DFT results

| crystal | space group | functional | remark | formation energy referenced to the P$\bar{1}$ phases of CdBiAsO$_{5}$ and CdSbAsO$_{5}$ [meV per atom] |
|---|---|---|---|---|
| Cd2BiSbAs2O10 | P1 | HSE06 | doubtful: it includes the strain energy of another functional's geometry | -2.115 |